Computed values

## tetragonal CaPd4Sn2 (space group I4/mcm, tetragonal), Cu_Pd defect, 1 in 16
r²SCAN+D3(BJ)-ATM results
density of states within about 0.4 eV of the Fermi energy: 0.378 states/eV per atom

## La6CuSe5 (space group C2/m), neutral Se vacancy (site 3 of 3), 36-atom cell
DFT (r2SCAN) results
density of states within about 0.4 eV of the Fermi energy: 0.686 states/eV per atom